Computed values

We ran r2SCAN on Al12Gd12Sr6O41 (space group Cm) and found that its formation enthalpy is -3.45 eV/atom.
We ran a hydrogen-like model (on r2SCAN's band mass) on a Hf_Ta center in TaAg3Te3Se (space group R3m) (remark: a hydrogen-like estimate) and found that its acceptor level above the VBM is 0.16 eV and its energy separation between the deepest defect level and the nearest band edge is 0.16 eV.
When a (10-14) slab of LuNaTe2 (space group R-3m) is calculated with band alignment in G0W0 (on r2SCAN's bands) (remark: about 1.9 eV less on a face of like energy), the ionization energy (G0W0) is 5.82 eV and the depth of the G0W0 conduction band minimum below the vacuum level at the most stable surface is 3.34 eV.
When Ti4PbC3 (space group P63/mmc) is calculated with r2SCAN, the rigidity modulus is 122 GPa and the Young's modulus (Y) is 296 GPa.
When AlZnCuNi (space group F-43m) is calculated with r2SCAN, the volume per atom is 12.1 Å³ per atom.
We ran r2SCAN on PdScLu (space group C2/m) and found that its crystal density is 8.50 g/cm^3, its decomposition energy (negative if stable) is 9 meV/atom, its atomisation energy per atom is 4.81 eV/atom and its DOS(E_F) is 0.57 per eV per atom.
When Au3Rh4Ti6 (space group I4/mmm) is calculated with r2SCAN (remark: the magnetic order is undecided), the largest atomic magnetic moment is 0.72 μB, the saturation magnetisation μ_0M_s is 0.20 T, the magnitude of the spin polarization at the Fermi level is 9 % and the E(lowest non-FM order) − E(FM) is 2.7 meV per magnetic atom.
We ran r2SCAN on a (11-22) slab of Ir3Ni2La (space group P6/mmm) (no spin) and found that its γ_surf is 2.32 J m-2.
When HgBaO2 (space group P63/mcm) is calculated with r2SCAN+rVV10, the crystal density is 7.46 g/cm^3, the decomposition energy (negative if stable) is 75 meV/atom and the atomisation energy per atom is 3.89 eV/atom.
We ran r2SCAN+U+rVV10 on a (001) slab of Ni3Se4O15 (space group C2/c) and found that its electron affinity χ from a semilocal functional is 4.12 eV and its IE (semilocal DFT) is 7.09 eV.
When ZnCuSi3N5 (space group P21) is calculated with r2SCAN, the formation enthalpy is -0.88 eV/atom.
When a (010) slab of CuBi2LaO4Br2 (space group Cccm) is calculated with the study of adsorption in HSE06+D4 (starting from r2SCAN's structures), the energy of adsorption of CO from the D4-corrected HSE06 hybrid functional is -0.86 eV.
We ran r2SCAN+rVV10, averaged at 300 K on TlIn2(BO3)3 (space group P-3c1) and found that its ⟨m_h*⟩ is 2.16 mₑ.
We ran r2SCAN on ReInO5 (space group I-4) and found that its volume per atom is 15.7 Å³ per atom.
When a (100) slab of TiGa2Li2GeO8 (space group P212121) is calculated with r2SCAN, the γ_surf is 0.93 J m-2.
We ran r2SCAN on a H_i center in CuW4Si7 (space group P4mm) and found that its E_b of one added H atom is -0.31 eV, its ΔV_rel(H_i) is 2.5 Å^3 and its ΔM_tot of the cell on adding one H atom is 0.00 μB.